Computed values

crystal  system  theory  remark  increase in s-electron count within the atomic sphere relative to the same atom without the defect
amorphous InGaZnO4 of low density (5.53 g/cm³)  In atom (with a share of the trapped electrons; neighbours O at 2.08, 2.09 and 2.18 Å; nearest metal Ga at 2.60 Å; 2.91 Å from the defect) at interstitial H (charge -1; as a hydroxyl; nearest metals Zn at 2.3 Å, In at 2.6 Å, Zn at 2.9 Å, In at 2.9 Å and Ga at 2.9 Å)  r2SCAN  a learned potential made the glass; metals trap two of the electrons, and in HSE06 such forms are almost never as stable as charge +1  0.17